NbPtS2TeSe [P1] / r2SCAN+D3(BJ) / density of states within about 0.4 eV of the Fermi energy: 0.469 states/eV per atom / alloy formation enthalpy from the Cm parent compounds NbPtS2Se2 and NbPtS2Te2: 3.552 meV/atom
Au4Ag3Al [P4/mmm], neutral point defect Ag_Au (13-fold site), 32-atom cell / r2SCAN / density of states within about 0.4 eV of the Fermi energy: 0.260 states/eV per atom
Ti4CuAl5 [P3m1] / HSE06 / density of states within about 0.4 eV of the Fermi energy: 0.480 states/eV per atom
Y4Au3Zn [P4/mmm], neutral Au vacancy (8-fold site), 32-atom cell / LDA (remark: doubtful) / density of states within about 0.4 eV of the Fermi energy: 0.751 states/eV per atom
PdPtSi2 [Pmn21] / HSE06 / density of states within about 0.4 eV of the Fermi energy: 0.199 states/eV per atom / G_VRH: 79.13 GPa / modulus of elasticity (Hill average): 207.4 GPa / Γ-point frequency of the computational cell's topmost phonon branch: 410.1 cm⁻¹ / ν_H: 0.311 / polycrystalline longitudinal sound velocity: 5.356 km s⁻¹
ThCr2Si2-type SrCo2Si2 [I4/mmm], neutral Co vacancy, 25-atom cell / PBEsol / density of states within about 0.4 eV of the Fermi energy: 0.529 states/eV per atom
La6Al7 [R-3m], point defect Gd_La (16-fold site), 1 in 12 / r2SCAN / density of states within about 0.4 eV of the Fermi energy: 0.640 states/eV per atom / spin polarization near the Fermi level: 2.92 % / net spin magnetization integrated over the cell: 6.258 μ_B / largest single-site spin moment (m_max): 7.283 μ_B
Pt3Al [Pm-3m], point defect Ga_Pt, 1 in 24 / HSE06 / density of states within about 0.4 eV of the Fermi energy: 0.365 states/eV per atom